{"compound": "Fe3ZnC", "space_group": "R-3m", "system": "(01-12) surface", "method": "r2SCAN", "E_vac − EF [eV]": 4.3}
{"compound": "tetragonal Ru2ScV", "space_group": "P4/mmm", "system": "(1 0 2) face", "method": "r2SCAN", "E_vac − EF [eV]": 4.4}